Calculated properties

[r2SCAN+rVV10] clean (001) face of HfO2 in the monoclinic phase, surface O atom (bonded to H and 2 Hf; 0.1 Å above the adsorbate-free surface's top heavy atom) beside reacted H2O2 (split into HO2 (on Hf) and H (on O)), coverage 0.95 per nm² (remark: the surface is metastable, as it has a lower form; other products may be lower): oxygen–hydrogen bond length = 0.97 Å, min. O-Hf bond distance = 2.09 Å, longest O–Hf bond length = 2.15 Å
[r2SCAN+rVV10] TMS-silylated amorphous SiO2 with 2.1 O-SiMe3 and 2.1 OH per nm², O atom (in C11H20O2; bonded to H and C; donating an H bond to O) of reacted 2,2,6,6-tetramethyl-3,5-heptanedione (enol) (turned into C12H23O2 (with CH3 from the slab, on Si)), coverage 0.69 per nm² (remark: one small patch, and a learned potential made the glass; the surface is metastable, as it has a lower form; other products may be lower): oxygen–hydrogen bond length = 0.98 Å, oxygen–carbon bond length = 1.36 Å, d(H···O) of the donated H-bond = 1.80 Å, height h above the top non-H atom of the adsorbate-free slab = 1.8 Å